Simulation summary

With DFT (r2SCAN), we obtain for Ba6PdPtAu2 in R3 a number of electrons in occupied 5p states per Ba atom of 6.0, an occupied Ba 5p band center relative to the Fermi level of -14.23 eV, a number of electrons in occupied 4d states per Pd atom of 9.7, an occupied Pd 4d band center relative to the Fermi level of -2.64 eV, a number of electrons in occupied 5d states per Pt atom of 9.5 and an occupied Pt 5d band center relative to the Fermi level of -2.85 eV. With DFT (r2SCAN), we obtain for Sr5Pd2Ag in I4/mcm, No. 140 a number of electrons in occupied 4d states per Pd atom of 9.7, an occupied Pd 4d band center relative to the Fermi level of -2.80 eV, a number of electrons in occupied 4d states per Ag atom of 9.9 and an occupied Ag 4d band center relative to the Fermi level of -4.74 eV. Calculations on Bi5O7F in C2/m with r2SCAN+rVV10 yield a number of electrons in occupied 6s states per Bi atom of 1.7, an occupied Bi 6s band centre relative to the VBM of -8.35 eV, a number of electrons in occupied 6p states per Bi atom of 1.4, an occupied Bi 6p band centre relative to the VBM of -3.53 eV, a number of electrons in occupied 2p states per O atom of 5.0 and an occupied O 2p band centre relative to the VBM of -2.59 eV. With DFT (r2SCAN), we obtain for TiAgZnIn in P4mm, No. 99 a number of electrons in occupied 5s states per In atom of 1.1, an occupied In 5s band center relative to the Fermi level of -6.36 eV, a number of electrons in occupied 5p states per In atom of 2.5 and an occupied In 5p band center relative to the Fermi level of -3.52 eV. Calculations on TiNiRhIn in F-43m, No. 216 with DFT (r2SCAN) yield a number of electrons in occupied 5s states per In atom of 1.2, an occupied In 5s band center relative to the Fermi level of -6.97 eV, a number of electrons in occupied 5p states per In atom of 2.6 and an occupied In 5p band center relative to the Fermi level of -3.54 eV. With DFT (r2SCAN), we obtain for Pd5CuAu4 in P4/mmm a number of electrons in occupied 4d states per Pd atom of 9.4, an occupied Pd 4d band center relative to the Fermi level of -2.12 eV, a number of electrons in occupied 3d states per Cu atom of 9.7, an occupied Cu 3d band center relative to the Fermi level of -2.05 eV, a number of electrons in occupied 5d states per Au atom of 9.7 and an occupied Au 5d band center relative to the Fermi level of -4.00 eV. With r2SCAN+rVV10, we obtain for Ba6As3IBr2 in C2/m, No. 12 a number of electrons in occupied 5p states per I atom of 5.7, an occupied I 5p band centre relative to the VBM of -3.72 eV, a number of electrons in occupied 4p states per Br atom of 5.8 and an occupied Br 4p band centre relative to the VBM of -4.10 eV. Calculations on RbKMn2Br6 in C2/c, No. 15 with r2SCAN+U+rVV10 yield a number of electrons in occupied 4p states per Br atom of 5.7 and an occupied Br 4p band centre relative to the VBM of -1.31 eV. Calculations on Nb12In3Ga in Pmmm, No. 47 with DFT (r2SCAN) yield a number of electrons in occupied 4d states per Nb atom of 4.3, an occupied Nb 4d band center relative to the Fermi level of -1.79 eV, a number of electrons in occupied 5s states per In atom of 1.0, an occupied In 5s band center relative to the Fermi level of -6.51 eV, a number of electrons in occupied 5p states per In atom of 2.3 and an occupied In 5p band center relative to the Fermi level of -2.61 eV. Calculations on BaSr2TeO6 in R-3, No. 148 with DFT (r2SCAN) yield a number of electrons in occupied 5p states per Ba atom of 5.9, an occupied Ba 5p band centre relative to the VBM of -10.52 eV, a number of electrons in occupied 5s states per Te atom of 0.7, an occupied Te 5s band centre relative to the VBM of -8.53 eV, a number of electrons in occupied 5p states per Te atom of 1.2 and an occupied Te 5p band centre relative to the VBM of -4.52 eV. With r2SCAN+rVV10, we obtain for C11H11NO4S in P-1, No. 2 a number of electrons in occupied 2p states per N atom of 3.4, an occupied N 2p band centre relative to the VBM of -4.62 eV, a number of electrons in occupied 3p states per S atom of 1.5 and an occupied S 3p band centre relative to the VBM of -7.44 eV. With DFT (r2SCAN), we obtain for La2Pd4GaP3 in P-4m2 a number of electrons in occupied 5d states per La atom of 2.1, an occupied La 5d band center relative to the Fermi level of -2.82 eV, a number of electrons in occupied 4f states per La atom of 0.2, an occupied La 4f band center relative to the Fermi level of -2.06 eV, a number of electrons in occupied 4d states per Pd atom of 9.2 and an occupied Pd 4d band center relative to the Fermi level of -3.72 eV. Calculations on β-zinc borate phosphate with DFT (r2SCAN) yield a number of electrons in occupied 2p states per O atom of 5.2 and an occupied O 2p band centre relative to the VBM of -3.26 eV. With DFT (r2SCAN), we obtain for RuRhGa2 in Fm-3m, No. 225 a number of electrons in occupied 4d states per Ru atom of 7.5, an occupied Ru 4d band center relative to the Fermi level of -2.13 eV, a number of electrons in occupied 4d states per Rh atom of 8.4, an occupied Rh 4d band center relative to the Fermi level of -2.74 eV, a number of electrons in occupied 4s states per Ga atom of 0.9 and an occupied Ga 4s band center relative to the Fermi level of -7.72 eV. Calculations on SrMg3Ag in P21/m with DFT (r2SCAN) yield a number of electrons in occupied 4d states per Ag atom of 9.9 and an occupied Ag 4d band center relative to the Fermi level of -5.24 eV. With DFT (r2SCAN), we obtain for Y2Ir3AuSi4 in P-4m2, No. 115 a number of electrons in occupied 4d states per Y atom of 2.1, an occupied Y 4d band center relative to the Fermi level of -2.88 eV, a number of electrons in occupied 5d states per Ir atom of 8.2, an occupied Ir 5d band center relative to the Fermi level of -3.40 eV, a number of electrons in occupied 5d states per Au atom of 9.5 and an occupied Au 5d band center relative to the Fermi level of -6.12 eV.